First-principles data

formula, space group, functional, result
BaCeW2N6, "Amm2, No. 38", r2SCAN shifted to the HSE06 gap, refractive index along the a axis at 589 nm 3.69; real part of the refractive index for E ∥ b at 589 nm 4.22; refractive index n in the crystallographic c direction at λ = 589 nm 3.75
MgCdTeSe, "Cc, No. 9", r2SCAN+rVV10 shifted to the HSE06 gap, "refractive index at 11° from [001] at a wavelength of 589 nm 2.57; real part of the refractive index for E ∥ b at 589 nm 2.58; n (λ = 589 nm, E at 47° to a) 2.58"